DFT results

Compound; System; Theory; Remark; Result
B_Si at the coincidence interface of tetragonal MoSi₂(110) with TiN(001); interfacial solute density of one atom per 1.06 nm², 6:12 surface cells in coincidence at 1.7°, TiN side strained by 2.7% and -3.8%; r²SCAN; "not checked against measurements; an idealized interface, with no sites tried inside the TiN"; bulk-to-surface segregation energy (substitutional in MoSi₂ to the TiN fracture face, negative when the surface is preferred) 1.19 eV
Al substituted for Mo at the coincidence heterointerface between (110)-oriented tetragonal MoSi₂ and (0001)-oriented β-Si₃N₄; interfacial solute density of one atom per 0.53 nm², 3:1 surface cells in coincidence at 29.9°, Si₃N₄ side strained by 3.1% and 2.8%; r²SCAN; "not checked against measurements; an idealized interface, with no sites tried inside the Si3N4; the fracture surfaces are metastable; may not be fully relaxed"; fracture-surface segregation energy of a substitutional solute relative to bulk MoSi₂, solute on the MoSi₂ side (negative if bound) -3.09 eV